According to r2SCAN+rVV10, co-substituted Sc_Al–O_N pair at the 180° (101̄0) DW in wurtzite-phase AlN (the zigzag inversion boundary IDB*, charge +1, defect at (0.333, 0.667, 0) and (-0.333, 0.333, 0) of the non-polar parent's cell, one defect per 93 Å² of wall) has a minimum O bond length in the lower-energy domain of 1.90 Å and a Bader charge on O in the energetically favored domain of -1.72 e.